First-principles data

DFT (PBEsol) gives the band of the antisymmetric C-H stretch of CH3 bonded to Si (2 modes per cell) at the reacting site after the step SiH3CH3(g) → SiH2CH3* + H* (at two bonded surface atoms (bare Si and bare Si)) on Si(110) surface with all other sites capped by H (computational cell 1.3 nm² in area) (remark: the product may have lower forms) an intensity-weighted mean harmonic frequency of 3044 1/cm.
r²SCAN+rVV10 gives the band of the bend of OH bonded to Si (mixed with the Si-O stretch of OH bonded to Si; the higher in wavenumber of 2 such; one mode per cell) at the reacting site after the step O-H* + SiH2I2 → O-SiH2I* + HI on α-cristobalite SiO₂(101) surface with 4.9 single silanol groups per nm² (computational cell 1.6 nm² in area) (remark: such values missed their lab check in r2SCAN+rVV10; the product may have lower forms) a harmonic normal-mode frequency of 907 1/cm.